First-principles data

VASP (PBEsol, Makov-Payne) run on vacant triply coordinated oxygen site next to one Nb and one La atom in HfO₂ with Δμ(O) set to −3 eV finished: adiabatic detrapping energy of the first captured electron = 1.78 eV, lattice relaxation energy for the first electron = 0.903 eV, U value of the defect = 0.454 eV, E_bind = 1.08 eV